DFT results

magnesium orthotitanate (Mg$_2$TiO$_4$) in P4$_1$22, electron self-trapping; r²SCAN; E$_{trap}$: 0.72 eV; depth of the level below the bottom of the conduction band: 1.72 eV; energy cost of the lattice distortion: 1.00 eV
Ba$_2$CaAl$_2$As$_4$ in C2/m, electron self-trapping; r²SCAN+rVV10 (remark: no self-trapped carrier was found); E$_{trap}$: 0.00 eV
chalcopyrite MgSnP$_2$, self-trapped hole polaron; r²SCAN (remark: no self-trapped carrier was found); E$_{trap}$: 0.00 eV
Ag2Al2TeS3 in C2, self-trapped hole; r²SCAN; E$_{trap}$: 0.08 eV; trap level above the valence band edge: 0.36 eV; energy cost of the lattice distortion: 0.28 eV